{"compound": "substitutional P on the Ti site in amorphous TiB₂", "system": "site average", "method": "PBEsol on r²SCAN geometries", "remark": "not checked against measurements; a learned potential made the glass; some hops end in hardly any well; sites were chosen for an easy hop of the host's atom", "E_m into a neighbouring V_Ti [eV]": 0.48}
{"compound": "SiO₂ on (112̄0) 4H-SiC", "system": "O vacancy (charge 0; 2.2 Å into the amorphous SiO2 from the interface; nearest its centre are Si at 1.4 Å, Si at 1.5 Å and O at 2.3 Å) in a stack", "method": "PBEsol on HSE06 geometries", "remark": "atoms' shifts narrowly missed their lab check; one small model of the interface", "defect-induced O 1s core-level binding-energy shift without final-state effects, for an individual atom 3.2 Å from the defect centre [eV]": 0.07, "defect-induced O 1s core-level binding-energy shift without final-state effects, for an individual atom 3.3 Å from the defect centre [eV]": 0.05, "defect-induced O 1s core-level binding-energy shift without final-state effects, for an individual atom 3.5 Å from the defect centre [eV]": 0.00, "defect-induced Si 2p core-level binding-energy shift without final-state effects, for an individual atom 3.7 Å from the defect centre [eV]": 0.00, "defect-induced ΔE_B(Si 2p) (initial state, averaged over 2 atoms 3.8 Å from the defect center, lower of 2 distinct values there) [eV]": -0.05, "initial-state contribution to the defect-induced Si 2p binding-energy shift ΔE_B of an individual atom 3.8 Å from the defect center (algebraically higher of 2 distinct shifts at that distance) [eV]": 0.03}
{"compound": "BaTiO₃ in the perovskite structure with 1 Ta and 1 N substituting for Ti and O, respectively, per 8 f.u.", "system": "lowest-energy configuration found, zero stress, space group Cm, pseudocubic axes with a ≤ b ≤ c", "method": "PBEsol on r²SCAN+rVV10 geometries", "remark": "this method missed its lab check", "optical dielectric constant along the a axis": 5.99, "high-frequency dielectric constant along b": 5.99, "clamped-ion dielectric constant in the c direction": 6.13}
{"compound": "LaAlO₃ in non-crystalline form", "system": "one Ar atom, at one cell's bottleneck, in a ring of 4 Al, 2 La and 6 O atoms, centred 1.13 Å from the nearest atom of the undisturbed glass, closest contact Ar to O 2.59 Å", "method": "rev-vdW-DF2 on r²SCAN+rVV10 geometries", "remark": "not checked against measurements; a learned potential made the glass; bonds of the glass change; counted from a lower form of the glass; a structure isn't fully relaxed", "energy barrier for diffusion along the easiest path through the glass (highest point minus lowest-energy site) [eV]": 2.77}
{"compound": "first intermediate in the aqueous cleavage of the Si-C bond of SiF3-C(SiH3)3 (a cluster model of SiC or SiCO) by F⁻", "system": "3 further explicit waters, etchant at 1 mol/L, associative path; at this point: adduct", "method": "B3LYP-D4/C-PCM", "internuclear distance of the scissile Si–C bond to the leaving group [Å]": 1.876}
{"compound": "HF-promoted aqueous hydrolysis of SiH₃-F at the Si-F bond", "system": "3 additional explicit water molecules, 1 M etchant, associative mechanism", "method": "ωB97M-V/C-PCM//B3LYP-D4", "remark": "this method missed its lab check", "relative Gibbs energy of the post-reaction complex (25 °C, separated reactants as zero) [kJ mol⁻¹]": 47.9}
{"compound": "elementary step HCHO* + * → CH₂* + O* on Ir(100)", "method": "rev-vdW-DF2", "remark": "this method missed its lab check", "reaction barrier measured from the adsorbed reactant [eV]": 0.81, "TS energy vs. gas-phase reactant [eV]": -0.67}
{"compound": "Mo–O bond cleavage in MoO₂(OH)-OMoO₂OH (a cluster model of MoO₃) by F⁻ in aqueous solution", "system": "4 extra explicit H2O, [etchant] = 1 M, incoming ligand coordinates to the metal first", "method": "ωB97M-V/SMD//B3LYP-D4", "remark": "this method missed its lab check; the metal has fewer neighbors than in many solids, so may react far more easily than its film; the metal may hold too few waters; ωB97M-V's barriers on metals are below measured ones; forms with a further bridge, which can be much lower, were left out", "gas-phase ΔE_el part of the activation Gibbs energy at 25 °C [kJ mol⁻¹]": 67.9, "continuum solvation term of the activation Gibbs energy ΔG‡ at 25 °C [kJ mol⁻¹]": -11.4, "zero-point correction to the Gibbs free energy barrier at 25 °C [kJ mol⁻¹]": -14.4, "thermal enthalpy correction to ΔG‡ (excluding ZPE) at 25 °C [kJ mol⁻¹]": -2.0, "−TΔ‡S (25 °C) [kJ mol⁻¹]": 1.3}
{"compound": "the aqueous cleavage of the Si-Br bond of Si(SiH3)3-Br (a cluster model of silicon after a halogen's etch) by F⁻", "system": "3 further explicit waters, etchant at 1 mol/L, associative path", "method": "PBE0-D3(BJ)/SMD//B3LYP-D4", "remark": "this method missed its lab check; rough, as its top isn't a saddle", "largest free energy barrier at 25 °C measured from the reactants or any preceding minimum [kJ mol⁻¹]": 39.7, "log10 of the pseudo-first-order Eyring rate constant per bond in s⁻¹ at 25 °C and 1 mol/L etchant": 5.8}
{"compound": "TiI₄* → TiI₃* + I* on Al₃Ti(110), Al-terminated, 7.1 CH₃ nm⁻² precoverage", "system": "slab cell with a surface area of 1.4 nm²", "method": "r²SCAN+rVV10//rev-vdW-DF2", "remark": "the same calculation in rev-vdW-DF2 missed its lab check on clean surfaces' barriers; the layer has a lower arrangement that the search missed; the layer rearranges into a lower form than its reference; the search may have missed a lower arrangement of the layer; the layer is metastable; it binds differently on the clean surface", "difference in gas-referenced transition-state energy between the covered and clean surfaces (covered − clean) [eV]": 4.10}
{"compound": "the reaction HMe-amd* → Me-amd* + H* on Al/Ru-terminated RuAl(110)", "system": "HMe-amd: N,N'-dimethylacetamidine, Me-amd: N,N'-dimethylacetamidinate", "method": "r²SCAN+rVV10//rev-vdW-DF2", "remark": "the same calculation in rev-vdW-DF2 missed its lab check; the slab's lower magnetic state isn't used", "reaction barrier measured from the adsorbed reactant [eV]": 0.94, "TS energy vs. gas-phase reactant [eV]": -1.35}
{"compound": "gas-phase proton-transfer reaction Ta(OH)F₄ + H₂O → Ta(OH)₂F₃ + HF", "method": "ωB97X-D3(BJ)", "ΔS_r(T = 298 K, P = 1 bar) [J/(mol K)]": -6.6, "zero-point energy correction to the reaction enthalpy [kJ mol⁻¹]": -3.3}
{"compound": "splitting of the SiHF-Si bond by NH₂O⁻ at a (100)-type edge atom of a water-solvated ten-atom silicon cage with dangling bonds saturated by hydrogen", "system": "explicit solvation by 3 further H2O, 1 mol dm⁻³ etchant, associative mechanism as an alternative to the lowest route found", "method": "r²SCAN-D4/SMD//B3LYP-D4", "remark": "this method missed its lab check; rough, as a constrained structure stands in for a saddle", "largest free energy barrier at 25 °C measured from the reactants or any preceding minimum [kJ mol⁻¹]": 63.0}
{"compound": "bare Ru(0001)", "system": "band of the bend of CH bonded to two C and Co (mixed with the skeletal bend at CH bonded to two C and Co; the 6th highest in wavenumber of 6 such; 5 modes per cell) at the reacting site after the step CoCp(CO)2 → Co(C5H5)(CO)* + CO*, 1.0 nm² cell", "method": "PBEsol", "remark": "not checked against measurements; the product may have lower forms", "out-of-plane IR intensity per cell [km/mol]": 29}
{"compound": "4H-SiC", "system": "chlorine-hydrogen pair (Cl(C)–Hᵢ), C(k) site, total magnetization 0 μ_B (q = +2) and 1 μ_B (q = +1)", "method": "DD-r²SCAN", "offset ΔQ of the potential energy curve minima for charge states +2 and +1 [amu^½ Å]": 1.63, "largest atomic displacement between the +2 and +1 charge states [Å]": 0.28}
{"compound": "ZrO₂:(Y,Cl) in the polar Pca2₁ phase, 6.25% cation-site Y and 3.12% anion-site Cl", "system": "no applied stress, one SQS realization with cell contents Zr₃₀Y₂O₆₂Cl₂", "method": "r²SCAN+rVV10", "remark": "not checked against measurements", "cell length a [Å]": 5.313, "unit-cell dimension along the b axis [Å]": 5.113, "unit-cell edge c [Å]": 5.123}
{"compound": "a free-standing (-111) film of 6 cation layers cut from monoclinic (P21/c) ZrO2", "system": "2×1 cell, bare, doped with 2 Y for Zr and 1 O vacancy per 89 Å² cell, dopants in the second cation layer", "method": "LDA on r²SCAN+rVV10 geometries", "remark": "not checked against measurements; includes a move of the O vacancy to the surface", "doping reaction energy (reactant: bixbyite Y₂O₃, by-product: monoclinic ZrO₂) [eV per Y]": 0.320, "ΔE_vac(doped) − ΔE_vac(undoped) with ΔE_vac taken as dopant-side face minus far face [eV]": -0.29}
{"compound": "the gas-phase ligand exchange MoCp2Cl2 + AlH3 → MoHCpCl2 + AlH2Cp", "method": "ωB97X-D3(BJ)", "Mo–C bond distance (reacting bond, first reactant) [Å]": 2.22, "Mayer bond order of the first reactant's reacting molybdenum–carbon bond": 2.61, "Hirshfeld charge of Mo in the first reactant [e]": 0.50, "internuclear distance of the reacting Al–H bond in the second reactant [Å]": 1.59, "Mayer's bond order for the reacting aluminum-hydrogen bond in the second-listed reactant": 0.95, "Hirshfeld charge on Al in the second reactant [e]": 0.49}
{"compound": "solid Mn(C5H4I)(CO)3 (C5H4I has SMILES Ic1cc[cH-]c1)", "system": "molecules packed in space group P212121, Z(primitive) = 4", "method": "rev-vdW-DF2", "remark": "this method missed its lab check on differences between like compounds; probably too high, as the crystal has no thermal expansion or disorder; a very soft mode may overstate the entropy and pressure", "Δ_subS at 298 K and 1 bar [J/(mol K)]": 214}
{"compound": "IrSi", "space_group": "Pnma", "system": "Ag migration by the vacancy mechanism, on Ir's site, paired with a vacancy of Ir, axes b < a < c", "method": "RPBE on r²SCAN geometries", "remark": "the same calculation in r2SCAN missed its lab check; an upper bound", "activation energy for diffusion with a frozen-in vacancy concentration [eV]": 2.87}
{"compound": "(010)-oriented freestanding β-Ga₂O₃ (C2/m) film 10 cation layers thick", "system": "NH₃ adsorbed on both surfaces at 3 per 69 Å² each, indexed to lattice parameters 12.2, 3.0 and 5.8 Å", "method": "r²SCAN+rVV10", "remark": "not checked against measurements", "average bond length d_avg in cation layer 1 from the surface (mean of both sides of the slab) [Å]": 1.898, "average bond length d_avg in cation layer 2 from the surface (mean of both sides of the slab) [Å]": 1.927, "average bond length d_avg in cation layer 3 from the surface (mean of both sides of the slab) [Å]": 1.925, "average bond length d_avg in cation layer 4 from the surface (mean of both sides of the slab) [Å]": 1.931, "average bond length d_avg in cation layer 5 from the surface (mean of both sides of the slab) [Å]": 1.929}
{"compound": "the aqueous oxidation of the Si-Si bond of SiH2(SiH3)-SiH3 (a cluster model of silicon) by HO2⁻", "system": "6 further explicit waters, etchant at 1 mol/L, multistep oxidation", "method": "r²SCAN-D4/SMD//B3LYP-D4", "remark": "this method missed its lab check", "Gibbs free energy of the reactant complex relative to the separated reactants at 25 °C [kJ mol⁻¹]": 32.7, "Gibbs free energy of the first transition state (Si-O bond formation) relative to the separated reactants at 25 °C [kJ mol⁻¹]": 34.9, "G(intermediate) − G(separated reactants) with the bond still intact at 25 °C [kJ mol⁻¹]": 23.5, "ΔG‡ of TS2 measured from the separated reactants at 25 °C (Si–O formation with Si–Si and O–O scission) [kJ mol⁻¹]": 23.5, "relative Gibbs energy of the post-reaction complex (25 °C, separated reactants as zero) [kJ mol⁻¹]": -482.3}
{"compound": "rock salt-type AlN:Be,Ti (16.7% Be, 16.7% Ti, relative to all cations)", "system": "no applied stress, one SQS realization with cell contents Al₃₂Be₈Ti₈N₄₈", "method": "r²SCAN+rVV10", "mean q_B(Al) [e]": 2.54, "mean q_B(Ti) [e]": 2.10, "mean q_B(Be) [e]": 1.75, "mean q_B(N) [e]": -2.34}
{"compound": "a shorted capacitor of polar (Pca21) Hf0.5Zr0.5O2 (001) between Mo(110) electrodes", "system": "8 cation planes thick, ordered alloy, bcc Mo strained to fit the film, abrupt single-domain model, polarization counted from cubic fluorite, with Ti in place of the metal of the electrode's first plane at its top interface", "method": "TASK on r²SCAN+rVV10 geometries", "remark": "not checked against measurements; a band edge is near the Fermi level in r2SCAN+rVV10, so carriers may spill into the film; electrons in the film probably pin an interface's barrier; such voltages were far off in lab checks, mostly with the wrong sign", "built-in bias V_bi (TE minus BE electron barrier, D = 0) [V]": -1.07}
{"compound": "a bilayer of HfSSe (Se-Hf-S from the bottom) on SnS2 midway between AbC AbC and AbC BcA stacking", "system": "sites lettered from the bottom, anions in capitals, strained to a common lattice", "method": "HSE06-D3(BJ) on r²SCAN+rVV10 geometries", "remark": "not checked against measurements", "potential step (top vacuum minus bottom vacuum) [mV]": 47.1}
{"compound": "NH₂OH + SiH₂(OH)(SbH₂) → SiH₂(OH)(ONH₂) + SbH₃ (in water)", "system": "1 molar in pure water, molecules treated as undissociated, explicit solvent omitted", "method": "LC-ωPBE-D3(BJ)/SMD//B3LYP-D4", "remark": "checked against only a few measurements", "Gibbs free energy of reaction at 25 °C [kJ mol⁻¹]": -64.4}
{"compound": "(100)-oriented δ-ZnCl₂ surface", "system": "ligand transfer Cl* + Hacac → acac* + HCl, which hands acac to a top Zn atom (originally bonded to 4 Cl), 1.82 nm² slab cell", "method": "transition-state theory on HSE06-D3(BJ)//r²SCAN+rVV10", "remark": "r2SCAN+rVV10 missed its lab check on barriers; a lower path may exist; the products lie above the transition state", "log10 of the surface reaction rate constant in s⁻¹ at 150 °C, from the adsorbed state": -3.9, "log10 of the surface reaction rate constant in s⁻¹ at 250 °C, from the adsorbed state": -0.6, "log10 of the surface reaction rate constant in s⁻¹ at 350 °C, from the adsorbed state": 1.6}
{"compound": "h-BN", "space_group": "P6₃/mmc", "system": "beryllium-vacancy pair (Be(B)–V(N)), at the measured lattice, charge -1, spin 1/2, about C2v symmetry, nucleus: N with 3 B at 1.43 to 1.47 Å, 1.47 Å from the atom with the most spin, mean of 2 alike", "method": "DD-PBE0 on HSE06 geometries", "isotropic hyperfine parameter A_iso of ¹⁴N [MHz]": -3.09, "dipolar hyperfine coupling T of ¹⁴N (A∥ = A_iso + 2T) [MHz]": 0.20, "¹⁴N quadrupole coupling constant e²qQ/h [MHz]": 0.52, "Voronoi spin population of the atom [electrons]": 0.006}
{"compound": "GeS₂ in non-crystalline form", "system": "one CO molecule, diffusion bottleneck in a single cell, its center 2.52 Å from the closest atom of the guest-free glass, closest contact d(C–S) = 2.91 Å", "method": "r²SCAN+rVV10", "remark": "a learned potential made the glass; one of the path's saddles is unconfirmed, so the barrier may be too low", "hop distance over the barrier [Å]": 4.7, "maximum net displacement of a glass atom in the jump over the barrier [Å]": 1.2, "single-jump E_a from the less stable side (coarser settings) [eV]": 0.24, "saddle-point energy of that single hop relative to its lower-energy endpoint (lower-precision settings) [eV]": 0.38}
{"compound": "c-Si", "system": "carbon-tellurium pair (C(Si)–Te(Si)), μ_tot(q = +1) = 1 μB, μ_tot(q = 0) = 0 μB", "method": "r2SCAN", "remark": "such values missed their lab check", "full width at half maximum of the emission band at 0 K for electron capture at charge +1 [eV]": 0.13, "PL FWHM (0 K, hole capture, initial charge 0) [eV]": 0.13}
{"compound": "single manganese atom on the (211) face of molybdenum", "method": "r²SCAN+rVV10", "remark": "this method missed its lab check on barriers; the slab's magnetism may be an artefact", "minimum activation energy for surface diffusion by hopping [eV]": 0.329, "E_a for hopping along the second-fastest diffusion direction [eV]": 1.438}
{"compound": "monoclinic HfO2", "space_group": "P21/c", "system": "Mg on Hf's site next to Ti on Hf's site, net spin 1 μB at charge -1 and 0 μB at charge -2", "method": "HSE06", "remark": "one charge is never the lowest (negative U); such barriers missed their lab check, and real ones can be far lower", "E_b,n (classical, CC diagram, q = -1 before capture) [eV]": 2.02}